DFT results

* SrNH (strontium imide) (space group Pnma, orthorhombic): r2SCAN + SOC spin splitting of the valence band 0.00 meV, valence-band spin-splitting coefficient α 0.00 eV Å, spin-orbit-induced spin splitting in the conduction band 0.00 meV, coefficient α of the linear-in-k spin splitting in the conduction band 0.00 eV Å
* ZnC4N2H4I2 (space group P2_1/m, monoclinic): r2SCAN + SOC spin splitting of the valence band 0.00 meV, valence-band spin-splitting coefficient α 0.00 eV Å, spin-orbit-induced spin splitting in the conduction band 0.00 meV, coefficient α of the linear-in-k spin splitting in the conduction band 0.00 eV Å
* B2P2N2Br4Cl6 (space group Cmce, orthorhombic): r2SCAN + SOC spin splitting of the valence band 0.00 meV, valence-band spin-splitting coefficient α 0.00 eV Å, spin-orbit-induced spin splitting in the conduction band 0.00 meV, coefficient α of the linear-in-k spin splitting in the conduction band 0.00 eV Å
* Rb3LaAc2Te6 (space group C2/m, monoclinic): r2SCAN + SOC spin splitting of the valence band 0.00 meV, valence-band spin-splitting coefficient α 0.00 eV Å, spin-orbit-induced spin splitting in the conduction band 0.00 meV, coefficient α of the linear-in-k spin splitting in the conduction band 0.00 eV Å
* C9H9N5O3 (space group Cc, monoclinic): r2SCAN + SOC spin splitting of the valence band 1 meV, spin-orbit-induced spin splitting in the conduction band 0.00 meV
* C11H11N3O7 (space group P-1, triclinic): r2SCAN + SOC spin splitting of the valence band 0.00 meV, valence-band spin-splitting coefficient α 0.00 eV Å, spin-orbit-induced spin splitting in the conduction band 0.00 meV, coefficient α of the linear-in-k spin splitting in the conduction band 0.00 eV Å
* RbBaNbS4 (space group P2_1/m, monoclinic): r2SCAN + SOC spin splitting of the valence band 0.00 meV, valence-band spin-splitting coefficient α 0.00 eV Å, spin-orbit-induced spin splitting in the conduction band 0.00 meV, coefficient α of the linear-in-k spin splitting in the conduction band 0.00 eV Å
* Hg2As3Cl (space group C2/c, monoclinic): r2SCAN + SOC spin splitting of the valence band 0.00 meV, valence-band spin-splitting coefficient α 0.00 eV Å, spin-orbit-induced spin splitting in the conduction band 0.00 meV, coefficient α of the linear-in-k spin splitting in the conduction band 0.00 eV Å
* NaCa2GaCl6 (space group R3, rhombohedral): r2SCAN + SOC spin splitting of the valence band 3 meV, spin-orbit-induced spin splitting in the conduction band 0.00 meV
* InGeAsS (space group P3m1, trigonal): r2SCAN + SOC spin splitting of the valence band 44 meV, spin-orbit-induced spin splitting in the conduction band 16 meV, coefficient α of the linear-in-k spin splitting in the conduction band 0.62 eV Å
* KPaWO6 (space group Imma, orthorhombic): r2SCAN + SOC spin splitting of the valence band 0.00 meV, valence-band spin-splitting coefficient α 0.00 eV Å, spin-orbit-induced spin splitting in the conduction band 0.00 meV, coefficient α of the linear-in-k spin splitting in the conduction band 0.00 eV Å
* Ca3MoO6 (space group R-3): r2SCAN + SOC spin splitting of the valence band 0.00 meV, valence-band spin-splitting coefficient α 0.00 eV Å, spin-orbit-induced spin splitting in the conduction band 0.00 meV, coefficient α of the linear-in-k spin splitting in the conduction band 0.00 eV Å
* CsSrVO4 (space group P2_1/m, monoclinic): r2SCAN + SOC spin splitting of the valence band 0.00 meV, valence-band spin-splitting coefficient α 0.00 eV Å, spin-orbit-induced spin splitting in the conduction band 0.00 meV, coefficient α of the linear-in-k spin splitting in the conduction band 0.00 eV Å
* Sn3(PO4)2 (stannous phosphate) (space group P2_1/c, monoclinic): r2SCAN + SOC spin splitting of the valence band 0.00 meV, valence-band spin-splitting coefficient α 0.00 eV Å, spin-orbit-induced spin splitting in the conduction band 0.00 meV, coefficient α of the linear-in-k spin splitting in the conduction band 0.00 eV Å
* SrCu2F8 (space group I422, tetragonal): r2SCAN + SOC spin splitting of the valence band 0.00 meV, spin-orbit-induced spin splitting in the conduction band 0.00 meV
* C12H7LaN2O7 (space group Cc, monoclinic): r2SCAN + SOC spin splitting of the valence band 1 meV, spin-orbit-induced spin splitting in the conduction band 0.00 meV
* KRhSeS (space group R3m, rhombohedral): r2SCAN + SOC spin splitting of the valence band 33 meV, spin-orbit-induced spin splitting in the conduction band 12 meV
* OsO4 (osmium(VIII) oxide) (space group C2/c, monoclinic): r2SCAN + SOC spin splitting of the valence band 0.00 meV, valence-band spin-splitting coefficient α 0.00 eV Å, spin-orbit-induced spin splitting in the conduction band 0.00 meV, coefficient α of the linear-in-k spin splitting in the conduction band 0.00 eV Å
* Bi2PoO4Se (space group P4/mmm, tetragonal): r2SCAN + SOC spin splitting of the valence band 0.00 meV, valence-band spin-splitting coefficient α 0.00 eV Å, spin-orbit-induced spin splitting in the conduction band 0.00 meV, coefficient α of the linear-in-k spin splitting in the conduction band 0.00 eV Å
* Rb3BO3 (rubidium orthoborate) (space group P2_1/c, monoclinic): r2SCAN + SOC spin splitting of the valence band 0.00 meV, valence-band spin-splitting coefficient α 0.00 eV Å, spin-orbit-induced spin splitting in the conduction band 0.00 meV, coefficient α of the linear-in-k spin splitting in the conduction band 0.00 eV Å
* Sr2AuScO6 (space group Fm-3m, cubic): r2SCAN + SOC spin splitting of the valence band 0.00 meV, valence-band spin-splitting coefficient α 0.00 eV Å, spin-orbit-induced spin splitting in the conduction band 0.00 meV, coefficient α of the linear-in-k spin splitting in the conduction band 0.00 eV Å
* LaP5 (lanthanum pentaphosphide) (space group P2_1/m, monoclinic): r2SCAN + SOC spin splitting of the valence band 0.00 meV, valence-band spin-splitting coefficient α 0.00 eV Å, spin-orbit-induced spin splitting in the conduction band 0.00 meV, coefficient α of the linear-in-k spin splitting in the conduction band 0.00 eV Å
* Na2Pt(OH)6 (space group P-3): r2SCAN + SOC spin splitting of the valence band 0.00 meV, valence-band spin-splitting coefficient α 0.00 eV Å, spin-orbit-induced spin splitting in the conduction band 0.00 meV, coefficient α of the linear-in-k spin splitting in the conduction band 0.00 eV Å
* SrMgF4 (strontium magnesium fluoride) (space group P2_1/c, monoclinic): r2SCAN + SOC spin splitting of the valence band 0.00 meV, valence-band spin-splitting coefficient α 0.00 eV Å, spin-orbit-induced spin splitting in the conduction band 0.00 meV, coefficient α of the linear-in-k spin splitting in the conduction band 0.00 eV Å
* C17H13F4NO (space group P-1): r2SCAN + SOC spin splitting of the valence band 0.00 meV, valence-band spin-splitting coefficient α 0.00 eV Å, spin-orbit-induced spin splitting in the conduction band 0.00 meV, coefficient α of the linear-in-k spin splitting in the conduction band 0.00 eV Å
* BaCdZn2F8 (space group P-1, triclinic): r2SCAN + SOC spin splitting of the valence band 0.00 meV, valence-band spin-splitting coefficient α 0.00 eV Å, spin-orbit-induced spin splitting in the conduction band 0.00 meV, coefficient α of the linear-in-k spin splitting in the conduction band 0.00 eV Å
* Rb2InNpO6 (space group Fm-3m): r2SCAN + SOC spin splitting of the valence band 0.00 meV, valence-band spin-splitting coefficient α 0.00 eV Å, spin-orbit-induced spin splitting in the conduction band 0.00 meV, coefficient α of the linear-in-k spin splitting in the conduction band 0.00 eV Å
* Ag4O2N2S (space group Pna21): r2SCAN + SOC spin splitting of the valence band 6 meV, valence-band spin-splitting coefficient α 0.13 eV Å, spin-orbit-induced spin splitting in the conduction band 0.00 meV
* Cs2LiHSe (space group Amm2, orthorhombic): r2SCAN + SOC spin splitting of the valence band 83 meV, spin-orbit-induced spin splitting in the conduction band 5 meV
* AgRhF4 (space group P21/c): r2SCAN + SOC spin splitting of the valence band 0.00 meV, valence-band spin-splitting coefficient α 0.00 eV Å, spin-orbit-induced spin splitting in the conduction band 0.00 meV, coefficient α of the linear-in-k spin splitting in the conduction band 0.00 eV Å
* BaMgBiF (space group P4/nmm, tetragonal): r2SCAN + SOC spin splitting of the valence band 0.00 meV, valence-band spin-splitting coefficient α 0.00 eV Å, spin-orbit-induced spin splitting in the conduction band 0.00 meV, coefficient α of the linear-in-k spin splitting in the conduction band 0.00 eV Å
* La2WO6 (space group P2_12_12_1, orthorhombic): r2SCAN + SOC spin splitting of the valence band 0.00 meV, valence-band spin-splitting coefficient α 0.05 eV Å, spin-orbit-induced spin splitting in the conduction band 0.00 meV